First-principles data

[transition-state theory on optB88-vdW//r²SCAN+rVV10] pristine W(110), reaction [C4H10O3P]H* + HfCl4 → [C4H10O3P]HfCl3* + HCl at a full inhibitor layer of butylphosphonic acid (bound by BuPO3H2 → PC4H10O3* + ½ H2; 5.4 per nm²), 1.48 nm² cell, gas at 10 Pa (remark: not checked against measurements; from a constrained structure, not a true saddle; the final products' energy is unknown; with estimated vibrations): log10(r_net / s⁻¹) per site at 150 °C, competing reactions neglected = -33.4, log10(r_net / s⁻¹) per site at 250 °C, competing reactions neglected = -27.2, log10(r_net / s⁻¹) per site at 350 °C, competing reactions neglected = -22.9
[transition-state theory on HSE06-D3(BJ)//r²SCAN+rVV10] amorphous SiO2 with 4.1 OH per nm², carrying the product of O-H* + Mo(C6H6)2 → O-Mo(C6H6)(C6H6·H)*, reaction Mo(C6H6)(C6H6·H)* + H2 → MoH(C6H6)* + C6H6·H2, 1.45 nm² cell, gas at 10 Pa (remark: not checked against measurements; a lower path may exist; one patch of a glass that a learned potential made; the precursor's own reaction is doubtful; the saddle covers only part of the step; the slab has a lower form): log10(r_net / s⁻¹) per site at 150 °C, competing reactions neglected = -9.7, log10(r_net / s⁻¹) per site at 250 °C, competing reactions neglected = -6.4, log10(r_net / s⁻¹) per site at 350 °C, competing reactions neglected = -4.4, log10(r_net / s⁻¹) per site at 450 °C, competing reactions neglected = -3.2